Calculated properties

* Hf₄WMn₅ (No. 123): WC magnetic moment 0.2 Bohr magnetons per atom
* MnPdNi4 (F-43m), spins parallel: LDA magnetic moment 0.8 Bohr magnetons per atom
* Ti2ZrMoS8 (P2/m): HSEsol magnetic moment 0.1 Bohr magnetons per atom
* Fe₃Pt₂Pd₃ (No. 115): revTPSS magnetic moment 1.4 Bohr magnetons per atom
* Nb3Mn5Co3Zn (P3m1), -0.75% uniaxial strain along [0001]: OFR2 magnetic moment 0.2 Bohr magnetons per atom
* V₃Ga (No. 194), cell parameters taken from V₃Sn: HISS magnetic moment 1.2 Bohr magnetons per atom
* VHf₃S₄Te₄ (No. 156), under +1.2% shear between [11-20] and [0001]: HSE06 magnetic moment 0.1 Bohr magnetons per atom
* HfNb2CrC4 (C2/m): r2SCAN magnetic moment 0.3 Bohr magnetons per atom
* Fe₅Co₂Ni (No. 139), biaxially strained by -2% in the (001) plane: r2SCAN magnetic moment 2.3 Bohr magnetons per atom
* V₅Au₇ (No. 12): r2SCAN (remark: doubtful) magnetic moment 0.2 Bohr magnetons per atom
* Gd₆TaO₁₂ (No. 148): TM magnetic moment 2.2 Bohr magnetons per atom
* Fe₃CoPt₄ (No. 123): N12 magnetic moment 1.4 Bohr magnetons per atom